Within r2SCAN, Ba1 Cu1 O2 Se1 Sr1 (I4/mmm) is found to have a volume of 19.0 Å³/atom.